Calculated properties

crystal & symmetry & case & theory & remark & surface formation energy with respect to the bulk and H2 molecules [J/m2] \\
\hline
ordered Sn0.25Si0.25Ge0.5(100) surface & Pmn21 & slab thickness 10.3 Å, H-passivated & r²SCAN & - & 0.275 \\
3C-SiC(110) surface & - & slab thickness 9.3 Å, H-passivated & r²SCAN & doubtful: it includes the strain energy of another functional's geometry & -0.067 \\
ordered Sn0.5Ge0.5(10-10) surface & P-3m1 & slab thickness 3.8 Å, H-passivated & PET-MAD-S 1.6 (machine-learned potential) & - & 0.365 \\
SnSi2(11-20) surface & P3m1 & slab thickness 4.1 Å, H-passivated & PBE & doubtful: it includes the strain energy of another functional's geometry & 0.079 \\
alpha-Sn(111) surface & Fd-3m & slab thickness 15.1 Å, H-passivated & r2SCAN+rVV10 & doubtful: it includes the strain energy of another functional's geometry & 0.499 \\
C(111) surface & Fd-3m & slab thickness 18.5 Å, H-passivated & PBEsol & - & -0.928 \\
Ge(111) surface & - & slab thickness 13.3 Å, H-passivated & r²SCAN & doubtful: it includes the strain energy of another functional's geometry & 0.291 \\
wurtzite Si0.5Ge0.5(11-20) surface & - & slab thickness 7.9 Å, H-passivated & MS2 & doubtful: it includes the strain energy of another functional's geometry & 0.141 \\
Si-XII(10-10) surface & - & slab thickness 6.1 Å, H-passivated & PBE & - & 0.099 \\
GeSi3 & Imm2 & (010) surface, 12.8 Å film, hydrogen-capped & PET-MAD-S 1.6 (machine-learned potential) & - & 0.266 \\
ordered Ge0.125Si0.875(010) surface & Cmm2 & slab thickness 9.5 Å, H-passivated & PBE & - & 0.423 \\
ordered Sn0.75Ge0.25(11-20) surface & P3m1 & slab thickness 6.8 Å, H-passivated & PBE+D3(BJ) & - & 0.550 \\